{"formula": "amorphous InGaZnO4 of low density (5.24 g/cm³)", "case": "Zn atom (bonded to 4 O; 2.10 Å from the defect) at an O vacancy (charge +2; the missing O was bonded to 1 In, 2 Ga and 1 Zn; nearest metals Ga at 1.9 Å, Ga at 2.0 Å, Zn at 2.1 Å, In at 2.5 Å and Zn at 3.7 Å)", "xc": "DFT-r2SCAN", "remark": "such values missed their lab check; a learned potential made the glass; includes a lasting rearrangement of the glass; the sign means little, as η is near 1", "⁶⁷Zn NQCC (C_Q) [MHz]": 25.9, "electric-field-gradient (EFG) asymmetry η": 1}